Computed values

Within r2SCAN, a Zn atom (neighbours O at 1.96, 1.97, 1.98 and 1.99 Å; nearest metal Ga at 3.14 Å; 5.21 Å from the defect) at interstitial H (charge 0; as a hydroxyl; nearest metals Ga at 2.4 Å, Zn at 2.5 Å, Ga at 2.6 Å, Zn at 2.7 Å and Zn at 2.8 Å) in amorphous Ga-Zn-O with Ga:Zn = 1:2 (remark: a learned potential made the glass; this form is never the stable one in HSE06) is found to have a s-channel spin population in the atom's projector augmented-wave sphere of 0.004 electrons, an atomic p spin population (PAW sphere) of 0.003 electrons and a spin-up minus spin-down d occupation in the atom's PAW sphere of 0.003 electrons.

diffusion of the Ru vacancy along the coincidence interface of RuAl(110) with Ti(0001) (matched at 10:18 surface cells, rotated by 5.3°, Ti strained by -2.2% and -4.2%) was studied in RPBE (remark: the same calculation in r2SCAN missed its lab check; an idealized interface), where its segregation energy of the defect from the RuAl lattice interior (negative = trapped at the boundary) equals -0.15 eV.

Within RPBE on rescaled r2SCAN geometries, an unsupported nanowire of diameter 1.21 nm with its axis along [110], made of IrAl (Pm$\bar{3}$m) (36 atoms per repeat, as Al18Ir18) (remark: functionals differ widely on its moments) is found to have a density of states at the Fermi level of 0.899 states/(eV atom).

Within LAK on r2SCAN geometries, an O atom (bonded to 2 In and 1 Ga; 2.63 Å from the defect) at an O vacancy (charge 0; the missing O was bonded to 1 In and 2 Ga; nearest metals Ga at 1.6 Å, In at 2.2 Å, Ga at 3.1 Å, Ga at 3.7 Å and In at 3.8 Å) in amorphous In-Ga-O with In:Ga = 1:1 (remark: such values missed their lab check; a learned potential made the glass; the sign means little, as η is near 1) is found to have a ¹⁷O quadrupole coupling C_Q (eQV_zz/h) of 4.26 MHz.

the gas-phase dissociation Mo(CO)2(PMe3)⁻ → Mo(CO)2⁻ + PMe3 was studied in ωB97M-V//ωB97X-D3(BJ) (remark: not checked against measurements), where its E$_{diss}$ at 0 K equals 1.88 eV.

Within r2SCAN+rVV10//rev-vdW-DF2, the reaction Ru(Me-amd)2(CO)2* → Ru(CH3NC(CH3)NCH2)(Me-amd)(CO)2* + H* on Ru(10-11) (Me-amd: N,N'-dimethylacetamidinate) (remark: the same calculation in rev-vdW-DF2 missed its lab check) is found to have an E$_a$ from the adsorbed reactant of 0.30 eV and a saddle-point energy with respect to the gaseous reactant of -5.86 eV.

Within HSE06-D3//r2SCAN+rVV10, Ti(C5Me5)(OMe)3 adsorbed on hydroxylated α-Al2O3(0001), with 15.3 bridging OH per nm² (coverage 0.73 per nm², intact) (remark: not checked against measurements) is found to have an adsorption energy E$_{ads}$ (negative = exothermic) of -1.22 eV.

Within ωB97M-V/C-PCM//B3LYP-D4 with no outer waters, ScCl(H$_2$O)$_7$²⁺ + Cl⁻ = ScCl$_2$(H$_2$O)$_5$⁺ + 2 H$_2$O (aqueous) (remark: the same calculation in ωB97M-V/SMD missed its lab check) is found to have a log10 of the association constant at 25 °C of 6.9.

thermal ALD of Rh on Rh(111) from Rh(CH2CHCHCH2)Cp, then H2 (doses: 10 Pa for 2 s then 100 Pa for 10 s, with 5 s purges) was studied in a mean-field microkinetic model on RPBE//rev-vdW-DF2 (worse than guessing on published processes) (remark: this model missed its lab check; the precursor already loosens a ligand as it lands; the model has no sink for the precursor's carbon, so any that stays limits growth; no growth of Rh, with solid C favoured; that may be false, as this functional puts deposition too far uphill; a gap in growth may be false, as a full layer can jam in the model), where its net per-cycle Rh growth at 200 °C equals 0.00 atoms/nm².

Within r2SCAN, an O atom (bonded to 2 In and 1 Ga; 3.28 Å from the defect) at an O vacancy (charge 0; the missing O was bonded to 3 In and 1 Zn; nearest metals In at 1.7 Å, In at 1.9 Å, Zn at 2.2 Å, In at 2.7 Å and In at 3.5 Å) in a-InGaZnO (In:Ga:Zn = 5:1:3) (remark: not checked against measurements; a learned potential made the glass; with the core hole its sign may differ) is found to have an O 1s binding energy shift in the initial-state approximation, relative to the O mean in the pristine film of -0.18 eV and an initial-state contribution to the O 1s binding energy shift, referenced to the same atom with no defect present of -0.01 eV.

Within PBE0-D3(BJ)//ωB97X-D3(BJ), the gas-phase dissociative electron attachment e⁻ + AsCl2(NEtMe) → AsCl2 + NEtMe⁻ (remark: not checked against measurements) is found to have a 0 K thermochemical limit for the reaction of 1.95 eV.

Within r2SCAN+rVV10, SiCl4 adsorbed on dried amorphous SiO2, with strained, exposed Si and 1.4 free OH per nm² (coverage 0.69 per nm², intact) (remark: one small patch, and a learned potential made the glass; the surface is metastable, as it has a lower form; at best metastable, as a reacted form is lower in r2SCAN+rVV10) is found to have a substrate deformation energy E$_{def}$,sub of 0.03 eV, a molecular deformation energy on adsorption of 0.01 eV, an interaction energy (E$_{int}$) of the distorted fragments, adsorbate and surface of -0.60 eV, an adsorption energy contribution from nonlocal vdW correlation of -0.41 eV, a ΔZPE of adsorption of 0.02 eV and a highest harmonic vibrational frequency of the adsorbate of 623 1/cm.